Calculated properties

## TaNbCo6 (P-6m2), +2.4% uniaxial strain along [0001], other dimensions held
GGA-PBEsol results
density of states within about 0.2 eV of the Fermi level: 0.994 states/eV per atom
energy relative to the unstrained cell: 9.433 meV/atom
uniaxial stress, positive in tension: 11.07 GPa

## L12 Ni3Si
GGA-PBEsol results
remark: doubtful
density of states within about 0.2 eV of the Fermi level: 0.453 states/eV per atom

## TaNbN (P3m1), +0.5% uniaxial strain along [0001]
RPBE results
density of states within about 0.2 eV of the Fermi level: 0.384 states/eV per atom
mean Fermi velocity: 6.372 10⁵ m/s

## BiLa2 (I4/mmm)
GGA-PBEsol results
density of states within about 0.2 eV of the Fermi level: 1.347 states/eV per atom

## AgCuNi4Sn2 (R-3m), uniaxial ε_[1-100] = +2.4%, ε⊥ = 0
GGA-PBE results
density of states within about 0.2 eV of the Fermi level: 0.579 states/eV per atom
energy relative to the unstrained cell: 5.146 meV/atom
uniaxial stress, positive in tension: 4.751 GPa

## NiRu (R-3m)
PW91 results
density of states within about 0.2 eV of the Fermi level: 1.297 states/eV per atom
mean Fermi velocity: 3.748 10⁵ m/s

## GeSiCSn (P3m1)
GGA-PBEsol results
density of states within about 0.2 eV of the Fermi level: 0.073 states/eV per atom

## AlB2-type B2Y, uniaxial ε_[11-20] = -3%, ε⊥ = 0
GGA-PBEsol results
density of states within about 0.2 eV of the Fermi level: 0.351 states/eV per atom
mean Fermi velocity: 5.839 10⁵ m/s
energy relative to the unstrained cell: 13.77 meV/atom
uniaxial stress, positive in tension: -12.52 GPa

## Cd3S4Sn (P4/mmm)
DFT-LDA results
remark: doubtful
density of states within about 0.2 eV of the Fermi level: 0.129 states/eV per atom

## CuO4Sn2Zn (P4mm), pressure: 2 GPa
r²SCAN results
density of states within about 0.2 eV of the Fermi level: 0.202 states/eV per atom

## AgCuAu2Sn2 (Immm), +2% biaxial strain in the (010) plane
GGA-PBE results
density of states within about 0.2 eV of the Fermi level: 0.368 states/eV per atom
mean in-plane stress, positive in tension: 1.436 GPa

## Ge3Si4Sn (P3m1)
GGA-PBEsol results
density of states within about 0.2 eV of the Fermi level: 0.085 states/eV per atom

## ZrTi3Si4 (Pm), -1% biaxial strain in the (001) plane
r²SCAN results
density of states within about 0.2 eV of the Fermi level: 0.282 states/eV per atom
energy relative to the unstrained cell: 3.163 meV/atom
mean in-plane stress, positive in tension: -3.032 GPa

## InZr (Pm-3m)
vdW-DF-cx results
density of states within about 0.2 eV of the Fermi level: 1.284 states/eV per atom
mean Fermi velocity: 3.217 10⁵ m/s

## L12 FeNi3 (Pm-3m)
PW91 results
density of states within about 0.2 eV of the Fermi level: 0.760 states/eV per atom
spin polarisation near the Fermi level: -59.04 %
largest spin moment on one atom: 2.869 μB
measured: ordered moment 3 μB (for Fe, ordered alloy, approximate value, neutron scattering)

## B4CoFePd2 (Pm)
DFT-LDA results
density of states within about 0.2 eV of the Fermi level: 0.300 states/eV per atom

## AgCdHf2 (P4mm), +3% isotropic strain within the (001) plane
SCAN results
remark: doubtful
density of states within about 0.2 eV of the Fermi level: 0.259 states/eV per atom

## AlNi (R-3m), uniaxially strained by -1.6% along [1-100]
GGA-PBEsol results
density of states within about 0.2 eV of the Fermi level: 0.396 states/eV per atom
mean Fermi velocity: 6.373 10⁵ m/s
energy relative to the unstrained cell: 1.402 meV/atom
uniaxial stress, positive in tension: -2.229 GPa

## MnCo3PbGe3 (R3)
GGA-PBEsol results
density of states within about 0.2 eV of the Fermi level: 0.702 states/eV per atom
spin polarisation near the Fermi level: -55.29 %
largest spin moment on one atom: 2.094 μB

## AgCuIr (P3m1)
GGA-PBEsol results
density of states within about 0.2 eV of the Fermi level: 0.741 states/eV per atom

## CdTe (P63/mmc)
AM05 results
remark: doubtful
density of states within about 0.2 eV of the Fermi level: 0.225 states/eV per atom

## hcp Re
DFT-LDA results
density of states within about 0.2 eV of the Fermi level: 0.771 states/eV per atom

## Al2Ta (Fm-3m)
r²SCAN results
density of states within about 0.2 eV of the Fermi level: 0.951 states/eV per atom
mean Fermi velocity: 3.801 10⁵ m/s

## C2Ge2Si3Zr (Cmm2)
r²SCAN results
density of states within about 0.2 eV of the Fermi level: 0.192 states/eV per atom

## B8CrFe (P2/m)
GGA-PBEsol results
remark: doubtful
density of states within about 0.2 eV of the Fermi level: 0.192 states/eV per atom

## Al4As2NSb (Pmm2)
AM05 results
density of states within about 0.2 eV of the Fermi level: 0.070 states/eV per atom

## FeGeMn (P63/mmc), under biaxial strain of +1% in the (0001) plane, other dimensions fixed
DFT-LDA results
density of states within about 0.2 eV of the Fermi level: 0.808 states/eV per atom
spin polarisation near the Fermi level: 3.92 %
largest spin moment on one atom: 2.053 μB
energy relative to the unstrained cell: 4.130 meV/atom
mean in-plane stress, positive in tension: 5.821 GPa

## Pd3NiGe2Si2 (Pm)
rSCAN results
density of states within about 0.2 eV of the Fermi level: 0.301 states/eV per atom

## TiBr3, sheet, +1.5% uniaxial strain along a shortest lattice vector
GGA-PBE results
density of states within about 0.2 eV of the Fermi level: 0.525 states/eV per atom
spin polarisation near the Fermi level: 99.98 %
largest spin moment on one atom: 0.746 μB
energy relative to the unstrained cell: 0.934 meV/atom
uniaxial stress, positive in tension: 0.346 N/m

## C2NbV (P4/mmm)
r²SCAN results
density of states within about 0.2 eV of the Fermi level: 0.505 states/eV per atom
mean Fermi velocity: 5.197 10⁵ m/s

## C4MoTa2V (R-3m)
revPBE results
density of states within about 0.2 eV of the Fermi level: 0.367 states/eV per atom

## Hg2STe (R3m)
GGA-PBE results
density of states within about 0.2 eV of the Fermi level: 0.072 states/eV per atom